CdTe, Hf incorporated on the Cd sublattice
functional: r2SCAN+rVV10 with HSE06 band edges
remark: a further charge may be stable
max. stable charge state q: 2 e
lower end of the stable charge-state range: 0.00 e

MgZnSe2 [P-4m2], Au in an interstitial position, an ordered alloy
functional: HSE
remark: a lower state may be missing; a further charge may be stable; this method missed its lab check
max. stable charge state q: 1 e
lower end of the stable charge-state range: -1 e

MgZnO2 [Pmc21], P incorporated on the Mg sublattice, an ordered alloy
functional: r2SCAN with HSE06 band edges
remark: a further charge may be stable
max. stable charge state q: 3 e
lower end of the stable charge-state range: 1 e

GaAl3P4 [P-43m], Mn incorporated on the Ga sublattice, an ordered alloy
functional: DD-RSH-CAM
remark: this method missed its lab check
max. stable charge state q: 1 e
lower end of the stable charge-state range: -1 e

Mg3CdTe4 [P-43m], Ta in an interstitial position, an ordered alloy
functional: HSE
remark: a lower state may be missing; a charge may not be stable; this method missed its lab check
max. stable charge state q: 3 e

tetragonal perovskite BaTiO3, Ar in an interstitial position
functional: r2SCAN with HSE06 band edges
remark: the perfect host is probably unstable at 0 K; a lower state may be missing; the carriers may be the host's own; a further charge may be stable; the guest may have taken a host atom's site
max. stable charge state q: 2 e
lower end of the stable charge-state range: 0.00 e

zinc-blende ZnS [F-43m], interstitial Mg
functional: DD-RSH-CAM
remark: a lower state may be missing; a further charge may be stable; this method missed its lab check
max. stable charge state q: 2 e
lower end of the stable charge-state range: 0.00 e

luzonite Ga3AlAs4 [P-43m], Ni on Ga's site, an ordered alloy
functional: DD-RSH-CAM
remark: this method missed its lab check
max. stable charge state q: 0.00 e
lower end of the stable charge-state range: -1 e

cubic CdS [F-43m], vanadium incorporated on the Cd sublattice
functional: r2SCAN with HSE06 band edges
remark: a charge may not be stable; this method missed its lab check
max. stable charge state q: 2 e

Al8SbAs7 [F-43m], Si in an interstitial position, an ordered alloy
functional: r2SCAN with HSE06 band edges
remark: a lower state may be missing
max. stable charge state q: 2 e
lower end of the stable charge-state range: 0.00 e

ScAl7N8 [Cm], Ir incorporated on the Al sublattice, an ordered alloy, on the 2a site with 4 N neighbours at a mean 1.91 Å
functional: r2SCAN with HSE06 band edges
remark: a charge may not be stable; the carriers may be the host's own
max. stable charge state q: 3 e

trigonal Te, K in an interstitial position
functional: DD-RSH-CAM
remark: a lower state may be missing; this method missed its lab check
max. stable charge state q: 1 e
lower end of the stable charge-state range: 0.00 e

ZnTe, Bi incorporated on the Te sublattice
functional: HSE
remark: not checked against measurements
max. stable charge state q: 1 e
lower end of the stable charge-state range: -1 e

YAl3N4 [Cm], Au incorporated on the Al sublattice, an ordered alloy, on the 2a site with 4 N neighbours at a mean 1.96 Å
functional: HSE
remark: a charge may not be stable; the carriers may be the host's own; a further charge may be stable
max. stable charge state q: 4 e

1T-HfS2 [P-3m1], Na on Hf's site
functional: r2SCAN+rVV10 with HSE06 band edges
remark: a charge may not be stable; a further charge may be stable
max. stable charge state q: 1 e

trigonal LiNbO3, Ba incorporated on the Nb sublattice
functional: DD-RSH-CAM
max. stable charge state q: 3 e
lower end of the stable charge-state range: -3 e

BiSbTe3 [P2/m], Ga on Bi's site, an ordered alloy
functional: DD-RSH-CAM
remark: a further charge may be stable; a charge may not be stable; this method missed its lab check
max. stable charge state q: 0.00 e

tausonite (SrTiO3), Bi incorporated on the Sr sublattice
functional: HSE
remark: a further charge may be stable
max. stable charge state q: 1 e
lower end of the stable charge-state range: 0.00 e

orthorhombic Sb2Se3 [Pnma], P on Se's site, on the 4c site with 3 Sb neighbours at a mean 2.87 Å
functional: DD-RSH-CAM
remark: this method missed its lab check
max. stable charge state q: 1 e
lower end of the stable charge-state range: -1 e

InAl3P4 [P-43m], Rh on In's site, an ordered alloy
functional: HSE
remark: a charge may not be stable
max. stable charge state q: 2 e
lower end of the stable charge-state range: -2 e

Zn4SeS3 [P-43m], As in an interstitial position, an ordered alloy
functional: DD-RSH-CAM
remark: a lower state may be missing; the guest may have taken a host atom's site; this method missed its lab check
max. stable charge state q: 3 e

alpha-Sb2Te3, Ca incorporated on the Sb sublattice
functional: HSE
remark: this method missed its lab check
max. stable charge state q: 0.00 e
lower end of the stable charge-state range: -1 e

WO3 [P21/c], As on O's site, on the 4e site with 2 W neighbours at a mean 1.91 Å
functional: r2SCAN with HSE06 band edges
remark: a lower state may be missing; a further charge may be stable; this method missed its lab check
max. stable charge state q: 7 e

MgZn3Se4 [P-43m], Sc incorporated on the Zn sublattice, an ordered alloy
functional: r2SCAN with HSE06 band edges
remark: a further charge may be stable; this method missed its lab check
max. stable charge state q: 1 e
lower end of the stable charge-state range: 0.00 e

an adatom of Ni on free-standing monolayer MoS2 (2H) under 2% biaxial tension
functional: HSE
upper limit of the stable charge-state range: 1 e
lowest accessible stable charge state q: 0.00 e

Bi3SbTe6 [R-3m], O in an interstitial position, an ordered alloy
functional: r2SCAN+rVV10 with HSE06 band edges
remark: a charge may not be stable; a lower state may be missing; this method missed its lab check
max. stable charge state q: 0.00 e
lower end of the stable charge-state range: -2 e

YAG (Y3Al5O12) [Ia-3d], Pb incorporated on the Al sublattice, on the 16a site with 6 O neighbours at a mean 1.92 Å
functional: HSE
remark: this method missed its lab check
max. stable charge state q: 1 e
lower end of the stable charge-state range: -1 e

ferroelectric LiTaO3 [R3c], Cu on Ta's site
functional: r2SCAN with HSE06 band edges
remark: a further charge may be stable; the carriers may be the host's own; a charge may not be stable; this method missed its lab check
max. stable charge state q: 4 e

c-BN, Li incorporated on the B sublattice
functional: HSE
max. stable charge state q: 1 e
lower end of the stable charge-state range: -2 e

In3AlAs4 [P-43m], Se on As's site, an ordered alloy
functional: DD-RSH-CAM
remark: this method missed its lab check
max. stable charge state q: 1 e
lower end of the stable charge-state range: 0.00 e